Computed values

Formula, Symmetry, Theory, Result
TlOsCl5, P-1, r²SCAN+rVV10, m_e* 3.00 m_e
Ca2LaIn3, "Cmmm, No. 65", r2SCAN, interband imaginary permittivity ε″ at 3 eV 9.5; interband imaginary permittivity ε″ at 5 eV 4.3